bilayer of α-In2Se3-type Al2Se3 (fourfold side down) in AbBcA CbBaC stacking, site order: bottom to top, uppercase = anion
functional: rev-vdW-DF2
remark: not checked against measurements; rough, as the gap is nearly or fully closed
valence band maximum relative to the vacuum above: -6.630 eV
conduction band minimum relative to the vacuum above: -6.545 eV

a bilayer of GaSe-type In2SeTe (Te-In-In-Se from the bottom) on GaSe-type In2SeTe (Se-In-In-Te from the bottom) in AbbA BaaB stacking, sites lettered from the bottom, anions in capitals
functional: rev-vdW-DF2 with spin-orbit coupling
remark: not checked against measurements
valence band maximum relative to the vacuum above (at Γ): -5.443 eV
share of the valence band maximum on layer 1 from the bottom: 50 %
share of the valence band maximum on layer 2 from the bottom: 50 %
conduction band minimum relative to the vacuum above (at Γ): -4.924 eV
share of the conduction band minimum on layer 1 from the bottom: 50 %
share of the conduction band minimum on layer 2 from the bottom: 50 %